First-principles data

GGA-PBEsol predicts that K3WO3F3 in R3 (remark: without LO-TO splitting) has a top optical phonon of 902 cm⁻¹.
PET-MAD-S 1.6+D3(BJ) (machine-learned potential) gives LaHCl<sub>2</sub> in R3m (remark: without LO-TO splitting) a top optical phonon of 1078 cm⁻¹.
HSE predicts that Ti<sub>4</sub>CoAg in P4/mmm (remark: doubtful: the run may have ended in a false, metastable or unconverged electronic or spin state; without LO-TO splitting) has a top optical phonon of 310 cm⁻¹.
r²SCAN gives chalcopyrite beryllium silicon nitride (remark: without LO-TO splitting) a top optical phonon of 902 cm⁻¹.